Calculated properties

1. BiSbS3 (space group R3m), sheet, 3 layers: PET-OMat-S+D3(BJ) (machine-learned potential) cleaving energy 0.3 J/m²